{"formula": "vanadium nitride (VN)", "sg": "No. 187", "case": "indium-on-vanadium substitution", "xc": "r2SCAN", "remark": "not checked against measurements; a structure wasn't relaxed in its final electronic state", "solution energy of In relative to bulk In and bulk V [eV]": 6.81}
{"formula": "tungsten disilicide (WSi₂)", "sg": "No. 139", "case": "rhodium-on-tungsten substitution", "xc": "r2SCAN", "remark": "not checked against measurements; may not be converged with the cell's size", "solution energy of Rh relative to bulk Rh and bulk W [eV]": 0.89}